We ran harmonic transition-state theory on rev-vdW-DF2 on the surface reaction Al(CH3CH(CH2)CH3)2F(ads) → Al(CH3CH(CH2)CH3)2(ads) + F(ads) on Ni2Al3(10-11) with Al termination (remark: this method missed its lab check on barriers) and found that its log10 k_fwd (s⁻¹) at 200 °C is 6.7, its log10 k_fwd (s⁻¹) at 300 °C is 7.8, its log10 k_fwd (s⁻¹) at 400 °C is 8.6, its log10(k_rev/s⁻¹) at 300 °C, per site at unit coverages is 9.0 and its log10 of the reactive sticking probability at 300 °C is 0.0.

We ran HSE06-D3(BJ)//r2SCAN+rVV10 with a CCSD(T) cluster correction on the reaction O-GeH3* + H2O → O-GeH2(OH)* + H2 (co-reactant's ligand exchange; following O-H* + Ge2H6 → O-GeH3* + GeH4; the grafted Ge is bonded to one O of the surface; GeH3 = germyl) on α-cristobalite SiO2(101) slab with 4.9 single Si–OH groups per square nanometer of surface (cell area 1.63 nm²) (remark: r2SCAN+rVV10 missed its lab check on barriers) and found that its activation energy from the adsorbed state is 2.20 eV, its energy of the transition state with respect to the infinitely separated reactants is 1.52 eV and its reverse energy barrier from the product state before desorption is 2.16 eV.

When InAs (F-43m, no. 216) ([111] compression with full transverse and shear relaxation) is calculated with DFT (r2SCAN) (remark: on a k-mesh that may miss the band edges; past the first instability in r2SCAN), the theoretical band gap at 20% compressive strain is 0.00 eV, the theoretical band gap at 22% compressive strain is 0.00 eV, the theoretical band gap at 24% compressive strain is 0.00 eV and the theoretical band gap at 26% compressive strain is 0.00 eV.

When a defect pair of an oxygen substitutional on nitrogen and a tin substitutional on gallium (O_N–Sn_Ga) in wurtzite GaN (charge 0, Cs symmetry, local vibrational mode: the only one, in a phonon gap) is calculated with RPBE at r2SCAN's lattice (remark: its lab check passed, but had no case like this), the ω_harm is 348 cm⁻¹.